Calculated properties

r2SCAN run on Co4Mo4Si7 in I4/mmm finished: magnetic moment = 0.00 μB per atom
r2SCAN run on AlNi3O6 in P-3m1 finished: formation energy = -1.58 eV per atom
r2SCAN run on O3ScY in P63cm finished: cell volume per atom = 13.4 Å^3/atom
r2SCAN+U run on CaNiO4Sc in P21/c (remark: the magnetic order is undecided) finished: largest atom-resolved magnetic moment = 1.03 μB, Js = 0.15 T, energy of the lowest non-ferromagnetic order relative to the ferromagnetic state = 0.0 meV per magnetic atom
r2SCAN+DMFT at 600 K with a fixed double counting, paramagnetic run on Co2Nb in C2/m, double counting: fixed, bands: r2scan, kelvin: 600 finished: energy gap from paramagnetic DMFT = 0.0 eV, largest persistent on-site moment along one axis in the paramagnetic DMFT solution = 0.60 μB, maximum instantaneous local moment along a single axis (DMFT) = 1.72 μB [measured: Co2Nb (MgCu2 type, Fd-3m): band gap 0 eV (a metal, no gap)]
r2SCAN+U run on Cu3GeO9Si2 in P-1 finished: magnetic moment = 0.00 μB per atom
r2SCAN+DMFT at 600 K with a fixed double counting, paramagnetic run on Mo6Te6Ti in C2/m, double counting: fixed, bands: r2scan, kelvin: 600 finished: energy gap from paramagnetic DMFT = 0.0 eV, largest persistent on-site moment along one axis in the paramagnetic DMFT solution = 1.35 μB, maximum instantaneous local moment along a single axis (DMFT) = 1.85 μB
r2SCAN+rVV10 run on CoMgSb6 in C2/c finished: formation energy = -0.09 eV per atom
r2SCAN run on Al2O3 in P2/m, (100) surface finished: surface energy σ = 0.84 J/m^2 [measured: Al2O3 (phase not stated): mean surface energy 0.905 J/m² (polycrystal)]
r2SCAN+rVV10 run on AlSn3Sb3 in P-3m1 finished: ρ = 5.91 g cm⁻³, decomposition energy ΔEd (compound minus competing phases) = 30 meV/atom, cohesive energy = 3.26 eV per atom, density of states at the Fermi level = 0.23 per eV per atom
r2SCAN run on PrMn2GeSi in I4mm finished: ρ = 6.26 g cm⁻³, decomposition energy ΔEd (compound minus competing phases) = 2 meV/atom, density of states at the Fermi level = 0.48 per eV per atom
r2SCAN run on La4Zn5P in P-1 finished: calculated bandgap = 0.00 eV
r2SCAN+rVV10 run on HgSbSe in R-3m finished: magnetic moment = 0.00 μB per atom
r2SCAN run on B2Ge2O7 in C2/m finished: cell volume per atom = 8.5 Å^3/atom
r2SCAN run on Ba3O5Ru in Cmmm finished: formation energy = -2.41 eV per atom
r2SCAN run on Ge2Ru3V(11-20) surface in P-3m1 finished: workfunction = 4.60 eV